Task: estimate the HSE06 result for CsC<sub>2</sub>N<sub>5</sub> (C2/c) (remark: doubtful: it relaxed to a cell whose proportions differ from the given one's by over 8%).
Answer: V/N 18.9 Å3/atom

Q: What does MEAM (force field) give for Mn2Fe10CoNi (Amm2)?
A: The compression modulus is 171 GPa.

Task: estimate the vdW-DF-cx result for NbMoB (P2<sub>1</sub>/m).
Answer: N(E) within ~0.4 eV of E<sub>F</sub> 0.395 states/eV per atom

Q: What does r²SCAN give for a neutral Sr vacancy (site 2 of 2) in Sr4HfCoO8 (Cmmm) (28-atom cell) (remark: doubtful)?
A: The total spin moment m<sub>s</sub> of the cell is 4 Bohr magnetons and the highest spin magnetic moment among all atomic sites is 1.338 Bohr magnetons.